Simulation summary

With DFT-r2SCAN, we obtain for Cu3Sn [No. 166] a Cu 3d PDOS at EF (states/eV/Cu atom) of 0.082, a Sn 5s PDOS at EF (states/eV/Sn atom) of 0.11 and a Sn 5p PDOS at EF (states/eV/Sn atom) of 0.37. Calculations on cubic Laves phase ytterbium dialuminide with DFT-r2SCAN yield an Yb 5d PDOS at EF (states/eV/Yb atom) of 0.56, an Yb 4f PDOS at EF (states/eV/Yb atom) of 1.15 and an Al 3p PDOS at EF (states/eV/Al atom) of 0.28.